{"compound": "pristine (10-10) face of AlN", "system": "ordered monolayer of the thiol C11H22S (R-SH → RS* + H*, R = undec-10-enyl, H* on a surface anion), grafting density 2.59 molecules/nm², 2 per simulation cell", "method": "rev-vdW-DF2", "total number of gauche linkages in the tails [per cell]": 0, "number of adsorbate–surface bonds averaged over the molecules [per molecule]": 2, "mean d(S_mol–Al_surf) [Å]": 2.50}
{"compound": "clean rutile SnO2 (110) surface", "system": "ordered monolayer of the sulfonic acid C18H38O3S (R-SO3H → RSO3* + H*, R = octadecyl, H* on a surface anion), grafting density 3.11 molecules/nm², 2 per simulation cell", "method": "rev-vdW-DF2", "remark": "sensitive to the slab's thickness", "total number of gauche linkages in the tails [per cell]": 0, "number of adsorbate–surface bonds averaged over the molecules [per molecule]": 1.5, "mean d(O_mol–Sn_surf) [Å]": 2.15}
{"compound": "unmodified copper (100)", "system": "ordered monolayer of the carboxylic acid C12H25NO2 (R-COOH → RCOO* + ½ H2, R = 11-aminoundecyl), grafting density 3.94 molecules/nm², 1 per simulation cell", "method": "rev-vdW-DF2", "total number of gauche linkages in the tails [per cell]": 0, "number of adsorbate–surface bonds averaged over the molecules [per molecule]": 3, "mean d(O_mol–Cu_surf) [Å]": 2.07}
{"compound": "pristine (100) face of TiC", "system": "ordered monolayer of the amine C4H11N (R-NH2 → RNH2*, R = butyl), grafting density 3.57 molecules/nm², 1 per simulation cell", "method": "rev-vdW-DF2", "total number of gauche linkages in the tails [per cell]": 0, "number of adsorbate–surface bonds averaged over the molecules [per molecule]": 1, "adsorbate–substrate bond distance r(N–Ti) [Å]": 2.34}
{"compound": "hydroxylated (001) surface of monoclinic HfO2, with 7.6 bridging OH per square nanometre", "system": "ordered monolayer of the silanetriol C10H7F17O3Si (O-H* + R-Si(OH)3 → O-Si(OH)2R* + H2O, R = 1H,1H,2H,2H-perfluorodecyl), grafting density 2.53 molecules/nm², 2 per simulation cell", "method": "rev-vdW-DF2", "remark": "the silanes aren't cross-linked", "total number of gauche linkages in the tails [per cell]": 0, "number of adsorbate–surface bonds averaged over the molecules [per molecule]": 2.5, "mean d(Si_mol–O_surf) [Å]": 1.74, "mean d(O_mol–Hf_surf) [Å]": 2.33}
{"compound": "unmodified nickel (111)", "system": "ordered monolayer of the amine C4H11N (R-NH2 → RNH2*, R = butyl), grafting density 3.85 molecules/nm², 1 per simulation cell", "method": "rev-vdW-DF2", "total number of gauche linkages in the tails [per cell]": 0, "number of adsorbate–surface bonds averaged over the molecules [per molecule]": 1, "adsorbate–substrate bond distance r(N–Ni) [Å]": 2.04}
{"compound": "clean rutile GeO2 (110) surface", "system": "ordered monolayer of the amine C8H19N (R-NH2 → RNH2*, R = octyl), grafting density 3.74 molecules/nm², 2 per simulation cell", "method": "rev-vdW-DF2", "remark": "sensitive to the slab's thickness", "total number of gauche linkages in the tails [per cell]": 0, "number of adsorbate–surface bonds averaged over the molecules [per molecule]": 1, "mean d(N_mol–Ge_surf) [Å]": 2.12}
{"compound": "unpassivated (0001) face of hexagonal La2O3", "system": "ordered monolayer of the alcohol C8H18O (R-OH → RO* + H*, R = octyl, H* on a surface anion), grafting density 3.74 molecules/nm², 2 per simulation cell", "method": "rev-vdW-DF2", "remark": "includes a rearrangement of the surface", "total number of gauche linkages in the tails [per cell]": 0, "number of adsorbate–surface bonds averaged over the molecules [per molecule]": 3, "mean d(O_mol–La_surf) [Å]": 2.67}
{"compound": "clean rutile TiO2 (110) surface", "system": "ordered monolayer of the alcohol C12H26O (R-OH → RO* + H*, R = dodecyl, H* on a surface anion), grafting density 5.23 molecules/nm², 2 per simulation cell", "method": "rev-vdW-DF2", "remark": "sensitive to the slab's thickness; not every molecule is bonded to the surface; protons moved, so the layer isn't quite the equation's product", "total number of gauche linkages in the tails [per cell]": 0, "number of adsorbate–surface bonds averaged over the molecules [per molecule]": 0.5, "adsorbate–substrate bond distance r(O–Ti) [Å]": 1.86}
{"compound": "bare tetragonal SrTiO3(001), TiO2-ended", "system": "ordered monolayer of the carboxylic acid C9H18O2 (R-COOH → RCOO* + H*, R = octyl, H* on a surface anion), grafting density 4.95 molecules/nm², 3 per simulation cell", "method": "rev-vdW-DF2", "total number of gauche linkages in the tails [per cell]": 0, "number of adsorbate–surface bonds averaged over the molecules [per molecule]": 1.33, "mean d(O_mol–Ti_surf) [Å]": 2.00}
{"compound": "unmodified tantalum (110)", "system": "ordered monolayer of the alkyne C6H10 (R-C≡CH → RCC* + ½ H2, R = butyl), grafting density 5.21 molecules/nm², 2 per simulation cell", "method": "rev-vdW-DF2", "total number of gauche linkages in the tails [per cell]": 0, "number of adsorbate–surface bonds averaged over the molecules [per molecule]": 6, "mean d(C_mol–Ta_surf) [Å]": 2.24}
{"compound": "clean Ta-terminated θ-TaN(0001)", "system": "ordered monolayer of the carboxylic acid C5H10O2 (R-COOH → RCOO* + ½ H2, R = butyl), grafting density 4.48 molecules/nm², 1 per simulation cell", "method": "rev-vdW-DF2", "remark": "a carboxylate has bent over, and binds through its carbon too", "total number of gauche linkages in the tails [per cell]": 0, "number of adsorbate–surface bonds averaged over the molecules [per molecule]": 9, "mean d(O_mol–Ta_surf) [Å]": 2.29, "mean d(C_mol–Ta_surf) [Å]": 2.48}